Simulation summary

At the r2SCAN+rVV10 with spin–orbit coupling level, the SH-on-Se defect in unsupported monolayer InSe (remark: depends on the cell's size; one charge is never the lowest in HSE06 (negative U); such values missed their lab check) shows a transition level ε(0/-) measured from the VBM of 1.15 eV, a transition level ε(0/-) measured down from the CBM of 0.90 eV and an ε(0/-1) vs. vacuum of -5.09 eV.
At the RPBE + transition-state theory with r2SCAN vibrations level, the Si self-interstitial in TiSi$_2$ [Cmcm, no. 63] (remark: the same calculation in r2SCAN missed its lab check on diffusion in compounds) shows a log₁₀ of the defect's own diffusivity parallel to c (cm²/s, not multiplied by defect concentration) at 300 °C of -9.6.
According to PBE0-D3(BJ)//ωB97X-D3(BJ), the gas-phase dissociative ionization e⁻ + MoCp2H2 → MoCp2H⁺ + H + 2 e⁻ (remark: not checked against measurements) has an E$_{th}$ (thermochemical, 0 K) of 8.69 eV.
According to LAK ΔSCF on r2SCAN geometries, a Zn atom (neighbours O at 1.90, 1.92, 2.02 and 2.15 Å; nearest metal Zn at 2.92 Å; 2.46 Å from the defect) at interstitial H (charge +1; as a hydroxyl; nearest metals Zn at 2.3 Å, Zn at 2.5 Å, Ga at 2.5 Å, In at 2.9 Å and Ga at 3.0 Å) in amorphous InGaZnO_x (In/Ga/Zn molar ratio 1/1/2) (remark: not checked against measurements; a learned potential made the glass; without the cell's charged background, about 0.2 eV higher per unit of positive charge) has a XPS chemical shift ΔE$_b$ of the Zn 2p level relative to its mean in the defect-free film of 0.37 eV.
At the RPBE//rev-vdW-DF2 level, Al(N(CH3)2) adsorbed on Al-terminated Al3Ti(110) (remark: the same calculation in rev-vdW-DF2 missed its lab check) shows an E$_f$ (vs. Al(s), CH$_4$(g), NH$_3$(g), H$_2$(g)) of 2.01 eV.
At the r2SCAN meta-GGA level, an In atom (neighbours O at 2.05, 2.09, 2.10 and 2.11 Å; nearest metal Ga at 2.96 Å; 2.01 Å from the defect) at an O vacancy (charge +1; the missing O was bonded to 3 In; nearest metals In at 1.8 Å, In at 2.0 Å, In at 2.2 Å, Zn at 3.2 Å and Zn at 3.4 Å) in amorphous InGaZnO4 of low density (4.75 g/cm³) (remark: a learned potential made the glass; this form is never the stable one in HSE06) shows a s-like net spin within the atom's PAW radius of 0.017 electrons, a spin-up minus spin-down p occupancy of the atom's PAW sphere of 0.023 electrons and a d spin density integrated over the atom's PAW sphere of 0.012 electrons.
At the CCSD(T)//ωB97X-D3(BJ) level, gaseous NSi2H6 (name: disilylaminyl radical) (remark: not checked against measurements) shows a vertical ionization potential of 9.90 eV, an adiabatic ionisation energy to the rearranged cation of 5.76 eV, a vertical electron affinity of 2.53 eV and a vertical detachment energy (VDE) of the anion of 3.53 eV.
According to r2SCAN meta-GGA, the Mg interstitial in WC [P$\bar{6}$m2, no. 187] has a Bader charge on Mg of 1.53 e, a Mg magnetic moment of 0.0 μ_B, an Ω$_{rel}$ of 14.3 Å³, a shortest Mg-C interatomic distance of 1.87 Å and a shortest Mg-W interatomic distance of 2.33 Å.
At the DFT (PBEsol) level, perovskite-type NaTaO$_3$ ((001) film at -3% biaxial strain, space group Pna21, pseudocubic axes a ≤ b) (remark: the same calculation in r2SCAN+rVV10 missed its lab check; the cell is polar, so this may be a frozen ferroelectric's response; r2SCAN+rVV10 missed a lab check of how strain shifts anatase's soft mode; the soft mode is very sensitive to the pseudopotentials) shows a frequency of the soft mode polarized along a of 102 cm-1, a frequency of the b-polarised soft phonon of 102 cm-1, a soft-mode wavenumber along c of 74 cm-1, an a-axis soft-mode contribution normalized to the a-axis ionic dielectric constant of 0.26, a soft-mode fraction of the ionic dielectric constant along b of 0.26 and a relative weight of the soft mode in the phonon part of the permittivity (E ∥ c) of 0.24.
According to LDA on r2SCAN geometries, [001](110) slip in AlRu [Pm$\bar{3}$m, no. 221] (in-plane biaxial strain of +2% (positive = tensile)) (remark: not checked against measurements) has an unstable stacking energy, atoms relaxed only perpendicular to the fault plane of 1298 mJ/m².
According to scalar-relativistic r2SCAN, the isolated neutral Na–Ar diatomic system (lowest state found, a positive value means Ar is the positive end of the dipole) has a net electric dipole at a pair distance of 1.5 Å of 2.46 D, a net electric dipole at a pair distance of 1.6 Å of 2.64 D, a net electric dipole at a pair distance of 1.8 Å of 2.86 D, a net electric dipole at a pair distance of 2 Å of 2.91 D, a net electric dipole at a pair distance of 2.2 Å of 2.81 D and a net electric dipole at a pair distance of 2.4 Å of 2.59 D.
At the RPBE//rev-vdW-DF2 level, the reaction Ni(dmap)2* → Ni(CH3N(CH3)CH2C(CH3)O)(dmap)* + H* on Ni/Si-terminated NiSi(111) (dmap: 1-dimethylamino-2-propoxide) shows a barrier height from the adsorbed reactant to the transition state of 0.77 eV and a transition-state energy relative to the gas-phase reactant of 0.37 eV.
At the RPBE//rev-vdW-DF2 level, the reaction RhCl(PF3)2* + H* → Rh(PF3)2* + HCl* on Rh(111) (remark: probably too high; only an estimate, as no saddle converged) shows a ΔE‡ from the separately adsorbed reactants of 1.03 eV.
According to PBE0-D3(BJ)/SMD//B3LYP-D4, Si-N bond breaking by H2O (HF-assisted, aqueous, Si3N4 cluster model Si(NHSiH$_3$)$_3$-NH$_2$) (3 additional explicit water molecules, 1 M etchant, associative mechanism) (remark: this method missed its lab check; the change with temperature is unreliable; ωB97M-V's Si-N barriers are far below those from measured etch rates) has a log₁₀(k$_{TST}$/s⁻¹) per bond (80 °C, [etchant] = 1 M) of 1.2.
According to DFT-LDA, wurtzite AlN with In on 8.33% of the cation sites, with the dopants filling adjacent basal planes in turn (stress-free, Al44In4N48 cell) (remark: not checked against measurements) has a cell parameter a of 3.120 Å and a unit-cell edge c of 5.016 Å.
At the r2SCAN meta-GGA level, substitutional Cr on the Zn site in zinc-blende ZnSe shows a minimum Cr–Se interatomic distance in charge state -1 of 2.53 Å and an off-center displacement of Cr (charge state -1) of 0.01 Å.
At the rev-vdW-DF2 level, the AbA/CaC/AcA polytype of 3-layer WSe$_2$ (stacking order: bottom → top, anions: uppercase) (remark: not checked against measurements) shows a vertical distance between the adjacent surface atomic planes of layers 1 and 2, counted from the bottom of 3.184 Å and a vertical distance between the adjacent surface atomic planes of layers 2 and 3, counted from the bottom of 3.175 Å.
At the RPBE//rev-vdW-DF2 level, SiH2Cl2 adsorbed on Ni-terminated δ-Ni2Si(100) (axes b < a < c) precovered with 2.9 PF3 per nm² (surface cell area 1.05 nm²) (remark: the same calculation in rev-vdW-DF2 missed its lab check on clean surfaces; the layer rearranges into a higher form than its reference, and a lower one may exist; it may split as it lands) shows an adsorption energy E$_{ads}$ (negative = bound) of -0.36 eV and a coverage-induced change in adsorption energy from the clean surface (positive if weaker) of 0.66 eV.
At the HSE06 hybrid DFT level, interstitial H in amorphous In-Ga-Zn oxide (In:Ga:Zn = 2:2:1) (mean over 3 sites with 1 In around the site) (remark: a learned potential made the glass; probably too shallow; leaves out levels buried in the valence band) shows an E$_{KS}$ − E$_{CBM}$ for the occupied H level, q = -1 of -2.14 eV.
According to r2SCAN+rVV10, polar o-Hf$_{0.5}$Zr$_{0.5}$O$_2$ with 12.5% of the cations replaced by La and 3.12% of the O sites left vacant as compensation ((111) film, in-plane biaxial strain +2%, a single quasi-random Hf$_{14}$Zr$_{14}$La$_4$O$_{62}$ configuration) (remark: not checked against measurements; the polar phase is strongly distorted) has a cell parameter a of 5.314 Å, a b-axis lattice parameter of 5.162 Å and a unit-cell edge c of 5.199 Å.
According to scalar-relativistic r2SCAN, the isolated neutral Al–Pt diatomic system (screened-to-unscreened ratio of the internuclear potential, for the lowest state found) (remark: not checked against measurements; lacks spin-orbit coupling, which matters here) has an interatomic screening function at 0.9 Å separation of 0.0113, an interatomic screening function at 1 Å separation of 0.00795, an interatomic screening function at 1.1 Å separation of 0.00541, an interatomic screening function at 1.2 Å separation of 0.00361, an interatomic screening function at 1.3 Å separation of 0.00234 and an interatomic screening function at 1.4 Å separation of 0.00143.
At the B2GP-PLYP-D3(BJ)//ωB97X-D3(BJ) level, the gas-phase dissociative ionization e⁻ + Ti(vinyl)(OMe)3 → Ti(OMe)3 + C2H3⁺ + 2 e⁻ (remark: not checked against measurements) shows an E$_{th}$ (thermochemical, 0 K) of 11.45 eV.
At the rev-vdW-DF2 level, the (201) surface plane of HfSi [Pnma, no. 62] (outer planes as cut: Si/HfSi/Hf/Hf at depths of 0.0/0.6/1.2/1.4 Å, axes: 6.9 × 3.8 × 5.2 Å) (remark: not checked against measurements) shows an E$_{surf}$ of 2.45 J/m^2.
At the HSE06 on r2SCAN geometries level, a Zn atom (bonded to 5 O at 1.98 to 2.22 Å) in amorphous InGaZnO_x (In/Ga/Zn molar ratio 2/1/1) (defect-free, melt-quenched sample 1) (remark: such values missed their lab check; a learned potential made the glass) shows a ⁶⁷Zn NQCC (C_Q) of 18.4 MHz.